DFT results

Crystal & Space group & Method & Result & observed \\
\hline
ε-Cu$_{3}$Sb & Pmmn, #59 & DFT-r2SCAN & mass density 8.90 g/cc; energy relative to competing phases 101 meV atom⁻¹; E$_{coh}$ per atom 3.46 eV/atom; N(E$_{F}$) 0.25 per eV per atom & - \\
ZnSb2O6 & P-31m & DFT-r2SCAN & mass density 6.43 g/cc; energy relative to competing phases 79 meV atom⁻¹; E$_{coh}$ per atom 4.15 eV/atom & ZnSb2O6 (ordonezite, P42/mnm): density 6.64 g/cm³ \\
AcRuSi & P4/nmm & DFT-r2SCAN & mass density 8.16 g/cc; energy relative to competing phases -21 meV atom⁻¹; E$_{coh}$ per atom 5.60 eV/atom; N(E$_{F}$) 0.64 per eV per atom & - \\
NaAl$_{3}$Ti$_{2}$O$_{9}$ & R-3, #148 & DFT-r2SCAN & mass density 3.81 g/cc; E$_{coh}$ per atom 6.25 eV/atom & - \\
LaErAl$_{4}$ & F-43m, #216 & DFT-r2SCAN & mass density 5.44 g/cc; energy relative to competing phases 38 meV atom⁻¹; N(E$_{F}$) 0.83 per eV per atom & - \\
TlYO$_{2}$Br$_{2}$ & Immm, #71 & r2SCAN+rVV10 & mass density 5.41 g/cc; E$_{coh}$ per atom 4.48 eV/atom & - \\
HfTe$_{3}$ & P2$_{1}$/m, #11 & r2SCAN+rVV10 & mass density 8.00 g/cc; energy relative to competing phases 13 meV atom⁻¹; E$_{coh}$ per atom 4.28 eV/atom; N(E$_{F}$) 0.30 per eV per atom & - \\
TbCuS$_{2}$ & P2$_{1}$/c, #14 & DFT-r2SCAN & mass density 6.38 g/cc; energy relative to competing phases -20 meV atom⁻¹ & - \\